Zn8Y3 (Immm) was studied in r²SCAN, where its reflectivity (450 nm) equals 36 %, its reflectivity (550 nm) equals 50 %, its reflectivity (633 nm) equals 65 % and its reflectivity (650 nm) equals 67 %. Within r²SCAN, SnPt4Ba2Sb3 (P-4m2) is found to have a reflectivity (450 nm) of 38 %, a reflectivity (550 nm) of 50 %, a reflectivity (633 nm) of 55 % and a reflectivity (650 nm) of 55 %. Within r2SCAN+rVV10, ZrYTe4 (P2/m) is found to have a reflectivity (450 nm) of 31 %, a reflectivity (550 nm) of 39 %, a reflectivity (633 nm) of 39 % and a reflectivity (650 nm) of 39 %. Within r²SCAN, Rh9MoV2 (R3m) is found to have a reflectivity (450 nm) of 74 %, a reflectivity (550 nm) of 74 %, a reflectivity (633 nm) of 72 % and a reflectivity (650 nm) of 72 %. Within r²SCAN, La2Pt3ZnSi4 (P-4m2) is found to have a reflectivity (450 nm) of 44 %, a reflectivity (550 nm) of 45 %, a reflectivity (633 nm) of 42 % and a reflectivity (650 nm) of 42 %. Within r²SCAN, Au2CuPt (R3m) is found to have a reflectivity (450 nm) of 57 %, a reflectivity (550 nm) of 63 %, a reflectivity (633 nm) of 67 % and a reflectivity (650 nm) of 68 %. Ga2AgMgBa (Imm2) was studied in r²SCAN, where its reflectivity (450 nm) equals 55 %, its reflectivity (550 nm) equals 62 %, its reflectivity (633 nm) equals 55 % and its reflectivity (650 nm) equals 52 %. Within r²SCAN, Ga4In3Ge2 (P-62m) is found to have a reflectivity (450 nm) of 85 %, a reflectivity (550 nm) of 84 %, a reflectivity (633 nm) of 84 % and a reflectivity (650 nm) of 83 %.